First-principles data

Hf3GeO8 (I-42m), with the lattice vectors of Hf3SiO8
functional: DFT-HSE06
mean nearest-neighbour (NN) spacing: 1.924 Å
⟨d⟩ from the Ge site to its 4 NNs: 1.764 Å

ScHfNO2 (I2_12_12_1), (001) in-plane biaxial strain of +2%
functional: DFT-PBEsol
volume per atom: 12.3 Å^3/atom

SrZrO3 (R-3)
functional: optB88-vdW
calculated smallest valence-to-conduction band gap at the same k-point: 4.832 eV

α-oxygen (O), +2% [010] uniaxial strain, lateral dimensions fixed
functional: DFT (LDA)
largest local magnetic moment (spin contribution): 1.000 μB

SrGeBr6 (Fm-3m)
functional: DFT-HSE06
ρ: 3.164 g cm⁻³
mean nearest-neighbour (NN) spacing: 2.545 Å
lattice parameter a: 11.03 Å
d_avg (Br site to first-shell neighbours): 2.474 Å

Al4As3Sb (I212121)
functional: GFN1-xTB (tight binding)
volume per atom: 22.4 Å^3/atom

Sr3Mg2Ag2As4 (P-3m1)
functional: DFT-r2SCAN
directional harmonic mean hole mass ⟨1/mh*⟩⁻¹: 0.102 m0

Ta3CrAl2C2 (P3m1), (0001) in-plane biaxial strain of +2%
functional: DFT-PBEsol
calculated electronic band gap: 0.00 eV

Ru3Ag2Ni7 (P3m1)
functional: SevenNet-0 (machine-learned potential)
elastic stiffness constant C44: 41.34 GPa
ν_VRH: 0.375
polycrystalline longitudinal elastic wave velocity vl: 5.160 km/s
transverse elastic wave velocity in the polycrystal: 2.305 km/s
Debye temperature derived from elastic moduli: 331.1 K

CoInPd4 (Pm)
functional: DFT-PBEsol
density of states N(E) averaged over approximately EF ± 0.2 eV: 0.994 states/eV per atom
spin polarization around the Fermi energy: -54.10 %
largest local magnetic moment (spin contribution): 1.932 μB

Ge3TeSeS4, sheet
functional: DFT-r2SCAN
remark: doubtful
electron band mass: 0.27 m0

C7H7NO2Te4 (P2_1/c)
functional: r2SCAN+rVV10
remark: doubtful: it includes the strain energy of another functional's geometry
ΔHf: 0.01 eV atom⁻¹